{"compound": "zinc aluminate spinel", "space_group": "No. 227", "system": "C_Zn defect, 1 out of 8", "method": "PBEsol", "substitution energy E_sub [eV]": 7.1}
{"compound": "Ti3Ag2", "space_group": "I4/mmm", "system": "Pb substituting for Ag, 1 in 18", "method": "r²SCAN", "remark": "doubtful: the cells may differ in a second way, such as a distortion that only some of them made, so their differences needn't come from the stated change", "substitution energy E_sub [eV]": -0.1}